Sc2NSe(11-20) surface [R-3m] by DFT (r2SCAN) (remark: on (11−20), N next to Sc, H to N and Sc) → kinetic barrier to dissociation of surface-bound NH3 with the r2SCAN meta-GGA 0.36 eV, NH3 dissociation TS energy (r2SCAN) -0.82 eV
UHf3C4 [Cmmm], (010) surface by DFT (r2SCAN) (remark: on the HfC side of (010), N next to Hf, H to C and Hf) → kinetic barrier to dissociation of surface-bound NH3 with the r2SCAN meta-GGA 0.73 eV, NH3 dissociation TS energy (r2SCAN) -0.28 eV